Computed values

(101) face of α-cristobalite SiO2 carrying 4.9 NH2 per nm², etch step (*O)SiF3 + HF(g) → *OH + SiF4(g) (HF breaking the last Si-O back bond; once the site has reacted with 2 HF), periodic slab with a lateral area of 1.63 nm² by RPBE//r²SCAN+rVV10 (remark: not checked against measurements; the surface is metastable, as it has a lower form) → energy of adsorption before reaction (negative = favourable) -0.45 eV, overall reaction energy (isolated reactants to isolated products) -0.25 eV, energy of the separated products relative to the separated reactants for the best site found -0.45 eV, relative energy of the adsorbed product state (separated reactants = 0) -0.07 eV
atomic N on the (111) facet of Ir precovered with 1.9 MeCp ligands per square nanometre, simulation cell of 1.61 nm² in the surface plane by RPBE//rev-vdW-DF2 (remark: the same calculation in rev-vdW-DF2 missed its lab check on clean surfaces; the clean surface's cell may differ in width) → adsorption energy relative to that on the clean surface (positive = destabilized) 0.11 eV
beta-Ga2O3, Mg-for-Ga substitution (MgGa), Ga_oct site, defect charge -1 by PBEsol (partly with r²SCAN force constants) + T-matrix (remark: not checked against measurements; the defect's scattering is probably a little low; a charged defect's resonance can depend on the cell's size) → minimum resonant phonon-scattering frequency, sharp or broad, from the phase shifts δ(ω) 5.6 THz
Hf interstitial in a-Ru46W28N26, relaxed from the largest voids, site-averaged by RPBE on r²SCAN geometries (remark: the same calculation in r2SCAN missed its lab check; a learned potential made the glass; single hops understate the barrier to diffusion) → migration barrier of the lowest-energy single hop, relative to its starting site 1.60 eV, insertion energy at the transition state of the easiest hop, with respect to bulk Hf 0.02 eV
amorphous In-Ga oxide (In:Ga = 3:1), In atom (neighbours O at 2.06, 2.09, 2.18, 2.24 and 2.28 Å; nearest metal Ga at 3.03 Å; 2.2 Å from the defect) at an O vacancy with one H 3.9 Å away (charge 0; as H on metal; the missing O was bonded to 1 In and 2 Ga; the metals nearest to the vacant site are Ga at 1.4 Å, In at 2.2 Å, In at 2.5 Å, In at 2.6 Å and In at 3.6 Å) by HSE06 on r²SCAN geometries (remark: not checked against measurements; a learned potential made the glass; this method's Ga and In couplings were 30 to 70% too small in two measured radicals; the isotropic part lacks core polarization; this form is never the stable one in HSE06) → ¹¹⁵In isotropic hyperfine coupling constant 469 MHz, A_min(¹¹⁵In) (hyperfine principal value of smallest magnitude) 442 MHz, ¹¹⁵In hyperfine coupling tensor principal component (intermediate in magnitude) 443 MHz, principal value of A(¹¹⁵In) with the largest magnitude 522 MHz
(10-14) MnCl2, reaction Mn* + 2 Cl* + 2 HCOOH(g) → Mn vacancy + Mn(HCOO)2(g) + 2 HCl(g) at a top Mn atom (originally bonded to 5 Cl), lateral cell area of 1.58 nm² by RPBE//r²SCAN+rVV10 (remark: r2SCAN+rVV10 missed its lab check on which materials etch) → energy change of the overall reaction per etched atom 1.70 eV
MgSiO3 (amorphous), one Ar atom by r²SCAN on r²SCAN+rVV10 geometries (remark: not checked against measurements; a learned potential made the glass; in some cells a lower path may be missing, or one of the path's saddles is unconfirmed, so the barrier may be too low) → median permeation activation energy EP (5 cells, maximum along the most favorable pathway through the glass, measured from the free gas) 3.67 eV, median diffusion activation energy ED (5 cells, maximum along the most favourable pathway through the glass, measured from the most stable site) 2.80 eV
bare Rh(111), reacted GaCl3 (split into ClGa (on Rh) and 2 × Cl (on Rh)), coverage 1.01 per nm² by r²SCAN on r²SCAN+rVV10 geometries (remark: other products may be lower) → WF after adsorption 5.47 eV
BAs (F-43m) at 6.25% Se occupancy of the As site (2.3×10²¹ Se atoms per cm³), periodic neutral impurities, r2SCAN lattice of the undoped host, spin-orbit coupling neglected by HSE06 on r²SCAN geometries (remark: this method missed its lab check) → computed change in Eg on adding as many electrons to the undoped host in jellium -0.066 eV, m*e,opt of the undoped host at matched carrier density with jellium compensation 0.386 mₑ, intraband plasma frequency of the pure host at equal electron doping with a homogeneous neutralizing background 2.86 eV
TiO2:In,W (rutile, 2 In_Ti + 1 W_Ti in 16 f.u.), most stable of the configurations considered, sp. gr. P1, a ≤ b (ideal rutile axes), single domain at 0 K, cell fixed at its stress-free shape and volume by DFT-LDA (remark: the same calculation in r2SCAN+rVV10 missed its lab check; the rutile cell can't hold a distortion that may lower it; undoped rutile TiO2 comes out much too soft) → ΔD/(ε0 ΔE) along c between E = ±1 MV/cm 195, change in c-axis polarization on applying 1 MV/cm along c with the stiffer polarity 16.10 μC cm⁻², stored energy per unit volume at 1 MV/cm applied along c in the stiffer sense 7.74 J/cm³, field-induced polarization at 1 MV/cm along c (softer field polarity) 18.25 μC cm⁻², ESD at 1 MV/cm (along c, softer polarity) 9.08 J/cm³
amorphous Ga-Zn oxide (Ga:Zn = 1:2), O atom (neighbours Zn at 1.88 Å (which has 4 O), Zn at 1.89 Å (3 O), Zn at 1.91 Å (4 O); 3.21 Å from the defect) at an O vacancy (charge 0; the missing O was bonded to 1 Ga and 3 Zn; nearest metals Zn at 1.6 Å, Zn at 1.7 Å, Ga at 1.8 Å, Zn at 2.3 Å and Zn at 3.5 Å), 1 eV broadening, energy scale calibrated to ZnO's measured peak by r²SCAN with a full core hole (remark: such values missed their lab check; a learned potential made the glass) → onset energy of the oxygen K-edge NEXAFS spectrum at the 0.25 Mb level 531.73 eV, O K-edge XAS centroid (528–548 eV) 538.77 eV, oxygen K-edge absorption peak energy (1st of 4 peaks) 533.3 eV, O K-edge XAS peak position (peak 2 of 4) 536.6 eV, energy of the 3rd of 4 absorption maxima at the oxygen K edge 538.8 eV, O K-edge NEXAFS peak position (4th of 4) 542.6 eV
amorphous In-Zn oxide (In:Zn = 1:3), O atom (bonded to 2 In and 2 Zn; 3.76 Å from the defect) at interstitial H (charge +1; as a hydroxyl; nearest metals Zn at 2.3 Å, Zn at 2.5 Å, Zn at 2.5 Å, Zn at 2.5 Å and In at 2.6 Å) by DFT (r2SCAN) (remark: such values missed their lab check; a learned potential made the glass) → oxygen-17 quadrupolar coupling C_Q -0.94 MHz, asymmetry parameter of the nuclear quadrupole interaction 0.86
amorphous HfO2 bearing 6.7 fluorine atoms per square nanometer, C atom (bonded to 3 H and C) of intact adsorbed EtSH, at a coverage of 0.84/nm² by HSE06 ΔSCF on r²SCAN+rVV10 geometries (remark: its lab check passed, but had no case like this; one small patch, and a learned potential made the glass; the surface is metastable, as it has a lower form) → C 1s core-level binding energy (CLBE, from the surface's pre-adsorption vacuum level, aligned to one measured peak) 290.64 eV
W (Pm-3n, No. 223), vacancy-mediated migration of K, on the W sublattice, in a pair with one W vacancy by DFT (r2SCAN) (remark: not checked against measurements) → diffusion barrier along [010] 4.97 eV, Em (3D), upper bound 5.45 eV, energy of the highest solute–vacancy exchange transition state above the lowest-energy solute–vacancy pair 4.97 eV, vacancy–solute binding energy, positive for attraction 3.28 eV
amorphous oxide with a metal composition of In:Ga:Zn = 1:4:1, Zn atom (bonded to 5 O; 3.54 Å from the defect) at interstitial H (charge +1; as a hydroxyl; nearest metals Ga at 2.3 Å, Zn at 2.3 Å, Ga at 2.4 Å, Ga at 2.5 Å and In at 2.8 Å) by DFT (r2SCAN) (remark: such values missed their lab check; a learned potential made the glass) → C_Q (e²qQ/h) of ⁶⁷Zn -22.9 MHz, asymmetry parameter of the nuclear quadrupole interaction 0.34
the aqueous reaction S(O)2(OH)(OOH) + GeH2(SiH3)2 → H2SO4 + GeH(OH)(SiH3)2, undissociated molecules at 1 mol/L in pure water, no explicit solvent by DLPNO-CCSD(T)/CBS//B3LYP-D4 plus ωB97M-V/SMD solvation (remark: checked against only a few measurements) → free-energy change ΔG from reactants to products at 25 °C -374.6 kJ mol⁻¹
Si3H8(ads) → SiH3SiHSiH3(ads) + H(ads) on Si-terminated PtSi(011), axes b < a < c, at an F precoverage of 5.1 nm⁻², simulation cell of 1.58 nm² in the surface plane by rev-vdW-DF2 → d(Si–H) at the transition state for the bond being cleaved 2.00 Å, abs(ν_imag) at the TS, rigid slab 285 cm⁻¹, transition-state net Bader charge of the adsorbate 0.40 e, ZPE correction to Ea,fwd -0.04 eV
NiAl (Pm-3m), I trapped at a vacancy of Al, I next to 8 Ni and 6 Al, including the vacancy's formation, I taken from I2 gas, removed Al referred to the pure element by DFT (r2SCAN) (remark: not checked against measurements) → E_sol (no ZPE) 5.30 eV, solution energy E_sol including zero-point energy 5.31 eV
Cl on O's site in amorphous In-Zn oxide (In:Zn = 1:5), at an O site originally bonded to Zn at 1.96 Å, Zn at 1.99 Å, Zn at 2.01 Å, Zn at 2.09 Å by DFT (r2SCAN) (remark: a learned potential made the glass; not checked against measurements; one site in one model) → Fermi level, counted upwards from the conduction band minimum, at which the ion takes two electrons and parts into a neutral O vacancy and a distant ion (charge +1) 1.13 eV
aqueous [Ce(C5H7O2)(OH)(H2O)6]²⁺, tricapped trigonal prismatic, singlet, ligand bound by 2 carbonyl O; ligand, in any protonation state: acetylacetonate by B3LYP-D4/C-PCM with no outer waters → shortest bond length from Ce to the ligand's carbonyl O 2.272 Å, longest bond length from Ce to the ligand's carbonyl O 2.359 Å, Ce–O distance to the hydroxido ligand 2.109 Å, r_min(Ce–O_water) 2.532 Å, maximum Ce–O(water) bond length 2.633 Å
ZrO2 (P42/nmc, No. 137), Mg-for-Zr substitution (MgZr) by DFT (r2SCAN) (remark: this charge state isn't settled) → Q_Bader(Mg), q = +2 1.77 e
interstitial H near the interface of amorphous Al2O3 on SnO(001), d = 0.0 Å from interface 1 into SnO, 1 O bond(s) for q = +1, 1 Sn bond(s) for q = -1 by HSE06+D3(BJ) (remark: one site in one model; includes a wider rearrangement of the stack; the H stays a proton, with its electrons on the stack's own atoms; its depth differs with its charge; this method missed its lab check) → effective correlation energy U_eff at charge state 0 -2.06 eV
Ag diffusion along the (10-11)[1-210] symmetric tilt grain boundary in hcp Ru by DFT (r2SCAN) (remark: this method missed its lab check) → diffusion barrier of the Ag_RuV_Ru pair along [1-210] 2.17 eV, diffusion barrier of the Ag_RuV_Ru pair along [10-1-2] 2.79 eV
gaseous SiCl3(hmds), name: (bis(trimethylsilyl)amino)trichlorosilane by G0W0@ωB97X-D3(BJ)//ωB97X-D3(BJ) → binding energy of occupied level 7, counted from the highest, with levels of like energy grouped 12.5 eV, binding energy of occupied level 8, counted from the highest, with levels of like energy grouped 13.5 eV, binding energy of occupied level 9, counted from the highest, with levels of like energy grouped 13.9 eV, binding energy of occupied level 10, counted from the highest, with levels of like energy grouped 14.4 eV, binding energy of occupied level 11, counted from the highest, with levels of like energy grouped 14.7 eV, binding energy of occupied level 12, counted from the highest, with levels of like energy grouped 14.7 eV
InGaZnO4 in the R3m structure with 11.1% P occupancy of the Ga positions (dopant density 1.4×10²¹ cm⁻³), gallium and zinc occupying different crystal layers, neutral dopant superlattice, r2SCAN cell parameters of the undoped host, site symmetry m (Cs), SOC excluded by LAK on r²SCAN geometries (remark: the same calculation in HSE06 missed its lab check; another form is close in energy, and other methods may prefer it) → Fermi energy EF above the valence-band maximum (VBM) 3.750 eV, doping-induced increase in optical bandgap 1.775 eV, electron Drude effective mass 0.635 mₑ, ħω_p 2.43 eV
Si solute occupying a host-atom site in the Σ5 (210)/[001] symmetric tilt GB of fcc Cu, 0 K tensile test normal to the grain boundary with no lateral cell relaxation, one Si atom for every 0.14 nm² of boundary, 30-site bicrystal model measuring 3.6 Å in its narrowest direction with a boundary every 12 Å by DFT (PBEsol) (remark: not checked against measurements) → change in ideal tensile strength relative to the clean grain boundary -10.6 %
free pair of neutral hafnium and mercury atoms, lowest-energy state found, with respect to the isolated atoms by scalar-relativistic CCSD(T) (remark: not checked against measurements) → pair potential V(r) at r = 0.9 Å 512.6 eV, pair potential V(r) at r = 1 Å 314.9 eV
Ga3≡N• dangling bond near the Si3N4/polar GaN interfaces, 0.8 Å into the GaN from interface 2, the N face, (000-1), of GaN against Si3N4, total charge 0, reaction: N• + H2 → N-H + H by r²SCAN+rVV10 (remark: one path at one site in one model; not checked against measurements) → ΔE(∞), reactants and products each at infinite separation -0.14 eV
rutile SnO2 (P42/mnm, No. 136), Y-for-Sn substitution (YSn), spin state with total moment 1 μB for defect charge 0 and 0 μB for defect charge -1 by HISS → total mass-weighted distortion ΔQ (0/-1) 3.46 amu^½ Å, maximum atomic displacement between charge states 0 and -1 0.17 Å
TiSi2 (Cmcm), Cr on Si's site, the lowest of the inequivalent sites by RPBE on r²SCAN geometries (remark: not checked against measurements) → Cr impurity formation energy, referenced to bulk Cr and bulk Si 1.01 eV
NH2/NH-terminated β-Si3N4(0001) (6.0 NH2 nm⁻², 6.0 NH nm⁻²), band of the bend of NH bonded to two Si (the lower in wavenumber of 2 such; one mode per cell) at the reacting site after the step N-H* + SiHCl3 → N-SiHCl2* + HCl, lateral cell size 1.5 nm² by DFT (PBEsol) (remark: not checked against measurements; the product may have lower forms; rough, from few k-points) → IR intensity per cell summed over both in-plane directions 130 km/mol
antiparallel bilayer of GaSe-type InS on SnSe2 sliding from AbC AccA to AbC BaaB stacking, site letters run upward, cations lowercase and anions uppercase, layers constrained to equal in-plane lattice constants by optB86b-vdW (remark: not checked against measurements; sensitive to the choice of valence shells) → interlayer binding energy (in AbC AccA stacking) 19.30 meV/Å², sliding energy barrier per cell from AbC AccA stacking 18.81 meV per unit cell, sliding barrier per area out of AbC AccA stacking 1.466 meV/Å^2, sliding barrier per unit cell out of AbC BaaB stacking 15.29 meV per unit cell, maximum restoring shear stress on sliding out of AbC AccA stacking 306 MPa